At the DFT-LDA level, trigonal In2GaAs2Sb (P3m1, #156) (under uniaxial strain of +1.6% in the [0001] direction) shows a calculated electronic band gap of 0.00 eV.
At the HSE level, tetragonal BaZn2AgGe (I4mm, #107) (in the unit cell of BaMg2AgGe) shows a calculated electronic band gap of 0.00 eV.
According to HSE, cubic Pb6SiO8 (F-43m, #216) has a calculated electronic band gap of 3.13 eV.
At the HISS level, monoclinic AgHg2AlSe2S2 (Cm, #8) shows a calculated electronic band gap of 1.34 eV.
At the HSE level, tetragonal RuRh3Al4 (P4/mmm, #123) shows a calculated electronic band gap of 0.00 eV.
According to GAM, cubic MoSe3 (molybdenum triselenide) (Im-3, #204) has a calculated electronic band gap of 0.00 eV.
At the HSE level, trigonal SrCa2As2 (P-3m1, #164) shows a calculated electronic band gap of 2.20 eV.
According to HSE, trigonal TiHfSSe3 (P3m1, #156) (pressurized to 0.5 GPa) (remark: doubtful) has a calculated electronic band gap of 0.40 eV.
At the HISS level, orthorhombic WRh2 (Immm, #71) shows a calculated electronic band gap of 0.00 eV.
According to PBEsol+D3(BJ), rhombohedral Ba3Cd3SbAs2H3 (R3, #146) (in the unit cell of Ba3Mg3SbAs2H3) (remark: doubtful: it relaxed to a cell whose proportions differ from the given one's by over 8%) has a calculated electronic band gap of 0.82 eV.
At the PBEsol+SOC level, trigonal BaRuFeSe6 (P312, #149) shows a calculated electronic band gap of 0.00 eV.
At the HSE level, rhombohedral Be2Zn3Se3Te2 (R3m, #160) shows a calculated electronic band gap of 1.78 eV.
At the LDA (VWN) level, hexagonal YZn5 (P6/mmm, #191) shows a calculated electronic band gap of 0.00 eV.
According to GGA-PBEsol, orthorhombic ThTeF2 (Pmmn, #59) (under uniaxial strain of -1.6% in the [001] direction) has a calculated electronic band gap of 1.26 eV.
According to EV93, triclinic K4PdP2S8 (P-1, #2) has a calculated electronic band gap of 1.95 eV.
At the r²SCAN level, tetragonal TiMoSi4 (P4/mmm, #123) shows a calculated electronic band gap of 0.00 eV.